Computed values

* CoSi (space group P213), Nb on Si's site: r2SCAN (remark: not checked against measurements) defect formation energy relative to the lowest-energy Nb site at the Co-rich limit where a native defect becomes spontaneous 0.00 eV, defect formation energy relative to the lowest-energy Nb site at the Si-rich limit where a native defect becomes spontaneous 0.45 eV, formation energy relative to the most stable Nb site, at the midpoint of the chemical potential range 0.00 eV